Calculated properties

elementary step CCH2CH2CCCH2CHC* + * → CCH2CH2CCCHCHC* + H* on Ru(0001)
functional: optB88-vdW//rev-vdW-DF2
remark: the same calculation in rev-vdW-DF2 missed its lab check
barrier height from the adsorbed reactant to the transition state: 0.84 eV

loss of one H atom from adsorbed HCOOH to the Mo(110) surface, leaving HCOO* and H*, at a CH2CHCH2 precoverage of 2.7 per nm², supercell area of 1.12 nm²
functional: rev-vdW-DF2
remark: this method missed its lab check on clean surfaces' barriers; the barrier may be too high, as the path starts above the reactants' lowest state
barrier height from the adsorbed reactant to the transition state: 0.54 eV
reverse activation barrier from the separately adsorbed products: 2.01 eV
transition-state energy relative to that on the clean surface, both referenced to the gas phase: 0.32 eV